r²SCAN run on Sc₃NiGe₂ [No. 62] finished: mass density = 5.05 g/cm³, energy relative to competing phases = 18 meV/atom, energy of cohesion = 4.93 eV per atom, Fermi-level density of states = 0.51 per eV per atom